First-principles data

Within transition-state theory on rev-vdW-DF2//r2SCAN+rVV10, the etch step (*O)SiF3 + COF2(g) → *OCOF + SiF4(g) (COF2 breaking the last Si-O back bond; once the site has reacted with 2 HF) on SiO₂(101) (α-cristobalite, 4.9 F/nm²) (1.63 nm² surface cell) (remark: r2SCAN+rVV10 missed its lab check on barriers) is found to have a log10 of the rate of crossing the barrier in s⁻¹ (from the gas at 1 Torr, per free site, 25 °C) of -30.3, a log10 of the rate of crossing the barrier in s⁻¹ (from the gas at 1 Torr, per free site, 250 °C) of -17.5, a log10 of the rate of crossing the barrier in s⁻¹ (from the gas at 1 Torr, per free site, 600 °C) of -10.5, a log10 of the rate constant of crossing the barrier in s⁻¹ (from the adsorbed state, 25 °C) of -24.8, a log10 of the rate constant of crossing the barrier in s⁻¹ (from the adsorbed state, 250 °C) of -9.9 and a log10 of the rate constant of crossing the barrier in s⁻¹ (from the adsorbed state, 600 °C) of -2.0.

The reaction PH3(g) + H* → PH2* + H2(g) (exchange with a surface group; the two bonds swap partners) at a surface Si atom on H-terminated Si(001)-(2×1) under +1.5% in-plane strain (2.44 nm² surface cell) was studied in transition-state theory on ωB97M-V//r2SCAN+rVV10 (remark: not checked against measurements), where its log10 of the rate of crossing the barrier in s⁻¹ (from the gas at 1 Torr, per free site, 400 °C) equals -14.3, its log10 of the rate of crossing the barrier in s⁻¹ (from the gas at 1 Torr, per free site, 600 °C) equals -10.3, its log10 of the rate of crossing the barrier in s⁻¹ (from the gas at 1 Torr, per free site, 800 °C) equals -7.7, its log10 of the rate of crossing the barrier in s⁻¹ (from the gas at 1 Torr, per free site, 1000 °C) equals -5.9, its log10 of the rate constant of crossing the barrier in s⁻¹ (from the adsorbed state, 400 °C) equals -6.9 and its log10 of the rate constant of crossing the barrier in s⁻¹ (from the adsorbed state, 600 °C) equals -2.5.